r2SCAN+rVV10 run on Bi1 U1 [R-3m] finished: C11 = 88.9 GPa, C12 = 24.3 GPa, C13 = 51.3 GPa, C33 = 98.0 GPa, C44 = 52.3 GPa, C14 = -25.2 GPa
DFT-r2SCAN run on As3 Bi1 Sb2 Sc6 [C2/m] finished: C11 = 169 GPa, C12 = 35.2 GPa, C13 = 35.2 GPa, C22 = 136 GPa, C23 = 65.8 GPa, C33 = 138 GPa
DFT-r2SCAN run on beta-MgPd3 [Pm-3m] finished: C11 = 169 GPa, C12 = 131 GPa, C44 = 66.4 GPa
r2SCAN+U+rVV10 run on Br8 Fe7 O18 Sb10 [P-1] finished: C45 = 5.4 GPa, C46 = -8.0 GPa, C56 = -7.4 GPa
r2SCAN+rVV10 run on B2 H10 N2 [Pc] finished: C44 = 3.7 GPa, C55 = 16.7 GPa, C66 = 10.9 GPa, C15 = 6.7 GPa, C25 = -3.7 GPa, C35 = 7.4 GPa
r2SCAN+rVV10 run on C4H12N2S2Zn [C2/c] finished: C44 = 3.2 GPa, C55 = 4.4 GPa, C66 = 5.4 GPa, C15 = 3.4 GPa, C25 = -0.9 GPa, C35 = -0.4 GPa
DFT-r2SCAN run on AgAlSiO4 [I-4] finished: C16 = 0.5 GPa
r2SCAN+rVV10 run on C6H5IN2O2 [P-1] finished: C24 = -6.2 GPa, C25 = -0.9 GPa, C26 = 0.0 GPa, C34 = -24.3 GPa, C35 = -9.6 GPa, C36 = 5.5 GPa
r2SCAN+U run on As3 Fe1 O9 [Cc] finished: C11 = 96.9 GPa, C12 = 43.8 GPa, C13 = 20.5 GPa, C22 = 106 GPa, C23 = 30.6 GPa, C33 = 67.5 GPa
r2SCAN+rVV10 run on Ba2 Si1 Te4 [P21/m] finished: C44 = 15.9 GPa, C55 = 19.0 GPa, C66 = 7.1 GPa, C15 = -13.2 GPa, C25 = 0.8 GPa, C35 = 6.5 GPa
DFT-r2SCAN run on MoCrAl2B2 [Amm2] finished: C44 = 180 GPa, C55 = 205 GPa, C66 = 171 GPa
DFT-r2SCAN run on LaNiPdSbAs [P4/nmm] finished: C11 = 164 GPa, C12 = 84.1 GPa, C13 = 82.4 GPa, C33 = 175 GPa, C44 = 45.3 GPa, C66 = 40.6 GPa
DFT-r2SCAN run on Ru3 Si2 Th1 [P6/mmm] finished: C11 = 340 GPa, C12 = 96.1 GPa, C13 = 175 GPa, C33 = 297 GPa, C44 = 108 GPa
r2SCAN+rVV10 run on As2 Bi3 Te1 Y6 [C2/m] finished: C11 = 156 GPa, C12 = 23.4 GPa, C13 = 26.7 GPa, C22 = 124 GPa, C23 = 59.2 GPa, C33 = 120 GPa
DFT-r2SCAN run on U2W3Si4 [P21/c] finished: C44 = 90.5 GPa, C55 = 101 GPa, C66 = 116 GPa, C15 = -17.1 GPa, C25 = -4.3 GPa, C35 = 17.9 GPa
DFT-r2SCAN run on Pd3AuAl4 [R3] finished: C11 = 253 GPa, C12 = 115 GPa, C13 = 115 GPa, C33 = 259 GPa, C44 = 74.1 GPa, C14 = 7.2 GPa
DFT-r2SCAN run on Ba1 Ni2 Sb2 [C2/m] finished: C11 = 62.1 GPa, C12 = 28.9 GPa, C13 = 31.4 GPa, C22 = 132 GPa, C23 = 60.5 GPa, C33 = 95.7 GPa
DFT-r2SCAN run on Co7 Ir1 [Fm-3m] finished: C11 = 288 GPa, C12 = 172 GPa, C44 = 158 GPa
DFT-r2SCAN run on Ge1 La1 Pt2 Sb1 [P21/m] finished: C46 = -14.7 GPa
DFT-r2SCAN run on Ca4 Cl6 O1 [P63mc] finished: C11 = 70.5 GPa, C12 = 35.3 GPa, C13 = 28.0 GPa, C33 = 78.0 GPa, C44 = 17.1 GPa
DFT-r2SCAN run on Ge1 Mn1 Nd1 [P4/nmm] finished: C11 = 149 GPa, C12 = 31.6 GPa, C13 = 47.9 GPa, C33 = 132 GPa, C44 = 54.2 GPa, C66 = 64.6 GPa
DFT-r2SCAN run on Fe1 Hf3 Rh2 [P4/mmm] finished: C11 = 234 GPa, C12 = 159 GPa, C13 = 128 GPa, C33 = 255 GPa, C44 = 58.2 GPa, C66 = 63.0 GPa
r2SCAN+U run on As1 Cr1 O5 Zn1 [Pnma] finished: C11 = 73.0 GPa, C12 = 81.3 GPa, C13 = 27.6 GPa, C22 = 167 GPa, C23 = 93.2 GPa, C33 = 193 GPa
DFT-r2SCAN run on LaAu2Sb [Pmmn] finished: C44 = 21.7 GPa, C55 = 8.5 GPa, C66 = 38.0 GPa
DFT-r2SCAN run on Ca1 Mg11 Pd1 [C2/m] finished: C44 = 35.3 GPa, C55 = 21.9 GPa, C66 = 14.9 GPa, C15 = 3.0 GPa, C25 = -4.8 GPa, C35 = -1.4 GPa
DFT-r2SCAN run on Rh3SnB [I4/mcm] finished: C11 = 311 GPa, C12 = 167 GPa, C13 = 164 GPa, C33 = 338 GPa, C44 = 49.2 GPa, C66 = 81.4 GPa
r2SCAN+rVV10 run on CuPtS4 [C2/c] finished: C11 = 152 GPa, C12 = 33.4 GPa, C13 = 18.2 GPa, C22 = 12.7 GPa, C23 = 10.3 GPa, C33 = 176 GPa
DFT-r2SCAN run on Ca2 Ga2 Si2 Sr1 [Immm] finished: C11 = 140 GPa, C12 = 17.6 GPa, C13 = 24.8 GPa, C22 = 94.2 GPa, C23 = 26.1 GPa, C33 = 120 GPa
r2SCAN+U run on VWO4 [P-1] finished: C45 = -4.3 GPa, C46 = 5.5 GPa, C56 = 9.8 GPa
r2SCAN+rVV10 run on Ag1 In1 Se4 Si1 [I-4] finished: C16 = 1.9 GPa
r2SCAN+rVV10 run on Al2 Ba3 Sb4 [Pnma] finished: C11 = 50.2 GPa, C12 = 20.6 GPa, C13 = 23.7 GPa, C22 = 50.4 GPa, C23 = 22.0 GPa, C33 = 65.0 GPa
DFT-r2SCAN run on Ru2 Sc2 Y3 [C2/m] finished: C11 = 77.4 GPa, C12 = 59.6 GPa, C13 = 40.2 GPa, C22 = 99.3 GPa, C23 = 48.7 GPa, C33 = 100 GPa